Simulation summary

At the r2SCAN, an upper bound level, NaNbMoO6 in P2_1, no. 4 shows a polarisation switching energy barrier E_b of 42.4 meV/atom. According to r²SCAN, MgRh6B4 in P-6m2, no. 187 has a volumetric mass density of 9.26 g/cm³, a formation energy ΔE_cp relative to the most competing phases of 177 meV/atom, a cohesion energy of 5.66 eV per atom and a Fermi-level density of states of 0.60 per eV per atom.